Au₂BaP₂ [P2₁/m, monoclinic]
functional: r2SCAN
remark: doubtful: this method may have relaxed the cell to another structure than the given one
lowest optical phonon at the zone centre (negative if imaginary): -96.66 cm⁻¹

InOSr₃ [Pm3̄m, cubic], -1% (001) biaxial strain
functional: HSE06
lowest optical phonon at the zone centre (negative if imaginary): 81.15 cm⁻¹

OSc₆Zn₂ [Fm3̄m, cubic], at the lattice parameters of Mg₂Sc₆O
functional: r2SCAN
lowest optical phonon at the zone centre (negative if imaginary): -65.26 cm⁻¹

B2 NiAl [Pm-3m], +3% shear strain between [110] and [001]
functional: CHGNet 0.3.0 (machine-learned potential)
lowest optical phonon at the zone centre (negative if imaginary): 157.6 cm⁻¹